Simulation summary

Calculations on AuZn5 (Cm) with r2SCAN meta-GGA yield an Au-5d N(E_F) per eV per Au atom of 0.040 and a Zn-3d N(E_F) per eV per Zn atom of 0.004.
With r2SCAN meta-GGA, we obtain for monoclinic Ca3Rh2Si4 (C2/m) a Ca-3d N(E_F) per eV per Ca atom of 0.35, a Rh-4d N(E_F) per eV per Rh atom of 0.36 and a Si-3p N(E_F) per eV per Si atom of 0.35.
With r2SCAN meta-GGA, we obtain for YCo2Sb2 (I4/mmm) an Y-4d N(E_F) per eV per Y atom of 0.39, a Co-3d N(E_F) per eV per Co atom of 0.46, a Sb-5s N(E_F) per eV per Sb atom of 0.018 and a Sb-5p N(E_F) per eV per Sb atom of 0.15.
With r2SCAN meta-GGA, we obtain for tetragonal BaLaZn2 (P4/mmm) a Ba-5d N(E_F) per eV per Ba atom of 0.63, a La-5d N(E_F) per eV per La atom of 0.91, a La-4f N(E_F) per eV per La atom of 0.14 and a Zn-3d N(E_F) per eV per Zn atom of 0.007.
Calculations on tetragonal La5Sb2AsN (P4/mmm) with r2SCAN+rVV10 yield a La-5d N(E_F) per eV per La atom of 1.07, a La-4f N(E_F) per eV per La atom of 0.096, a Sb-5s N(E_F) per eV per Sb atom of 0.005, a Sb-5p N(E_F) per eV per Sb atom of 0.061, an As-4s N(E_F) per eV per As atom of 0.001 and an As-4p N(E_F) per eV per As atom of 0.060.
With r2SCAN meta-GGA, we obtain for hexagonal NiCu (P-6m2) a Ni-3d N(E_F) per eV per Ni atom of 0.86 and a Cu-3d N(E_F) per eV per Cu atom of 0.11.
Calculations on BaMg4Au4 (P42/nmc) with r2SCAN meta-GGA yield a Ba-5d N(E_F) per eV per Ba atom of 0.63 and an Au-5d N(E_F) per eV per Au atom of 0.037.
With r2SCAN meta-GGA, we obtain for monoclinic Co3Ni4Rh2 (C2/m) a Co-3d N(E_F) per eV per Co atom of 0.96, a Ni-3d N(E_F) per eV per Ni atom of 0.68 and a Rh-4d N(E_F) per eV per Rh atom of 0.57.
Calculations on orthorhombic ScCoZn2 (Cmcm) with r2SCAN meta-GGA yield a Sc-3d N(E_F) per eV per Sc atom of 0.55, a Co-3d N(E_F) per eV per Co atom of 0.59 and a Zn-3d N(E_F) per eV per Zn atom of 0.012.
Calculations on orthorhombic SrPd (Cmcm) with r2SCAN meta-GGA yield a Sr-4d N(E_F) per eV per Sr atom of 0.23 and a Pd-4d N(E_F) per eV per Pd atom of 0.086.
Calculations on Mo4Ir5Zn (P4/mmm) with r2SCAN meta-GGA yield a Mo-4d N(E_F) per eV per Mo atom of 0.56, an Ir-5d N(E_F) per eV per Ir atom of 0.37 and a Zn-3d N(E_F) per eV per Zn atom of 0.016.
Calculations on triclinic Au3Ge2Sb2 (P-1) with r2SCAN meta-GGA yield an Au-5d N(E_F) per eV per Au atom of 0.10, a Ge-4s N(E_F) per eV per Ge atom of 0.064, a Ge-4p N(E_F) per eV per Ge atom of 0.48, a Sb-5s N(E_F) per eV per Sb atom of 0.044 and a Sb-5p N(E_F) per eV per Sb atom of 0.45.
With r2SCAN meta-GGA, we obtain for orthorhombic Ca3Ni2Al2 (Pbcm) a Ca-3d N(E_F) per eV per Ca atom of 0.34, a Ni-3d N(E_F) per eV per Ni atom of 0.45 and an Al-3p N(E_F) per eV per Al atom of 0.88.
With r2SCAN meta-GGA, we obtain for tetragonal Mg4NiRh5 (P4/mmm) a Ni-3d N(E_F) per eV per Ni atom of 0.85 and a Rh-4d N(E_F) per eV per Rh atom of 0.60.
With r2SCAN meta-GGA, we obtain for tetragonal ZrCuGeSb (P4/nmm) a Zr-4d N(E_F) per eV per Zr atom of 0.27, a Cu-3d N(E_F) per eV per Cu atom of 0.028, a Ge-4s N(E_F) per eV per Ge atom of 0.022, a Ge-4p N(E_F) per eV per Ge atom of 0.14, a Sb-5s N(E_F) per eV per Sb atom of 0.002 and a Sb-5p N(E_F) per eV per Sb atom of 0.090.
With r2SCAN meta-GGA, we obtain for Ba2PdPtAu6 (C2/m) a Ba-5d N(E_F) per eV per Ba atom of 0.18, a Pd-4d N(E_F) per eV per Pd atom of 0.21, a Pt-5d N(E_F) per eV per Pt atom of 0.25 and an Au-5d N(E_F) per eV per Au atom of 0.057.